Computed values

When a complex of Ga on the Al site and C on the N site (Ga_Al–C_N) in AlN (aluminium nitride) (charge 0, spin 1/2, about C1 symmetry, nucleus: Al with 3 N at 1.88 to 1.91 Å and 1 C at 1.94 Å, 1.94 Å from the atom with the most spin) is calculated with HSE06 (remark: the isotropic part lacks core polarization), the isotropic ²⁷Al hyperfine coupling a is -20.0 MHz and the axial ²⁷Al hyperfine coupling b (A∥ = a + 2b) is 2.94 MHz.